Simulation summary

With DFT-PBEsol, we obtain for cubic MnRuCoSi in #216 a volume per atom of 11.7 Å³/atom. With BEEF-vdW, we obtain for Y substituting for La in LaPdZn in P31m (1 in 9) a density of states within about 0.4 eV of the Fermi energy of 0.700 states/eV per atom. With DFT-PBEsol, we obtain for phosphorus substituting for oxygen in hexagonal La5Sn3O in #193 (1 in 4) a substitution energy of 2.82 eV. With DFT-PBEsol, we obtain for neutral niobium on the zirconium site in monoclinic ZrTiNbN3 in #15 (36-atom cell) a density of states within about 0.4 eV of the Fermi energy of 0.407 states/eV per atom. With DFT-PBEsol, we obtain for orthorhombic Mg4NiRhCo2Sb4 in #23 a net spin moment of 0.14 μB/atom. With DFT-PBEsol, we obtain for the (010) surface of In4GaP4Sb in Imm2 (6.3 Å film) a surface formation energy of 0.66 J m⁻². Calculations on neutral interstitial copper in monoclinic K4HClBr2 in #10 (32-atom cell) with MS0 yield a calculated largest spacing between adjacent energy levels near the Fermi level of 1.405 eV and a calculated occupied-unoccupied gap of 1.405 eV. Calculations on a (100) film of SrPt2ZnGe (about 9 Å thick (on the ordered crystal's own axes), with Ir for the outermost Pt) with DFT-PBEsol yield an average nearest-neighbor distance ⟨dNN⟩ of 2.599 Å, a z_max − z_min of the atomic positions of 6.793 Å and a nearest-neighbour distance from a substitution site to the rest of the slab of 2.381 Å. With DFT (LDA), we obtain for a sheet of LaAt3 in Cmcm (1 layer) a direction-averaged hole mass mh (harmonic mean) of 0.372 mₑ. Calculations on rhombohedral BaCa2Mg9 in #166 with DFT-PBEsol yield an a-axis lattice constant of 6.255 Å and a unit cell dimension c of 29.76 Å. Calculations on orthorhombic HfZr5VSb2 in #38 with DFT-r2SCAN yield a formation enthalpy of -0.47 eV atom⁻¹. Calculations on a freestanding sheet of monoclinic WMoSSe3 in #11 (1 layer) with TM yield a direction-averaged hole mass mh (harmonic mean) of 0.526 mₑ. Calculations on monoclinic Y4InGaO in #6 with SevenNet-l3i5 (machine-learned potential) yield a ΔE_mix vs. P21/m Y4In2O and P21/m Y4Ga2O of 9.435 meV atom⁻¹. With PET-OMat-S (machine-learned potential), we obtain for a neutral strontium monovacancy in tetragonal Sr2CaPt4Ga3 in #115 (30-atom cell, from the pure elements) a defect formation enthalpy ΔHf of 2.52 eV. Calculations on a neutral palladium monovacancy (8-fold site) in monoclinic Pd3Te4 in #12 (28-atom cell) with DFT-r2SCAN yield a density of states within about 0.4 eV of the Fermi energy of 0.515 states/eV per atom. Calculations on the (11-20) face of rhombohedral Ti3Ru4Zn in #166 (6.4 Å film) with DFT-HSE06 yield a density of states within about 0.2 eV of the Fermi energy of 0.444 states/eV per atom. Calculations on selenium substituting for antimony (next to 4 Ga) in rhombohedral Ga3Al2P3Sb2 in #160 (1 in 8) with DFT (LDA) (remark: doubtful: it includes the strain energy of another functional's geometry) yield a substitution energy of -0.38 eV. Calculations on orthorhombic MgPd6Ag5 in #65 with DFT-PBEsol (remark: without LO-TO splitting) yield a highest-frequency Γ mode without LO–TO splitting of 253 cm^-1. With OFR2, we obtain for tetragonal MoRh3Zn2 in #123 a calculated band-gap energy of 0.00 eV. Calculations on the (100) face of orthorhombic Ti5Te in #65 (4.0 Å film) with HSE03 (remark: doubtful: it includes the strain energy of another functional's geometry) yield a surface formation energy of 1.56 J m⁻². With DFT-r2SCAN, we obtain for a neutral palladium monovacancy (site 3 of 5) in tetragonal ZrTiPd14 in #123 (32-atom cell) an avg. 1NN radial relaxation around the defect (+ outward, − inward) of -0.022 Å and a max. displacement of host atoms of 0.025 Å. With DFT-r2SCAN, we obtain for the (110) surface of W4Rh5Zn in P4/mmm (3.9 Å film) a work function of 4.58 eV. With DFT-HSE06, we obtain for the (010) face of monoclinic Cu2GeO3 in #9 (10.6 Å film) an E_vac − E_CBM of 4.83 eV. Calculations on the (10-10) face of hexagonal HfRh3Ge2 in #194 (7.3 Å film) with DFT-HSE06 yield a density of states within about 0.2 eV of the Fermi energy of 0.391 states/eV per atom.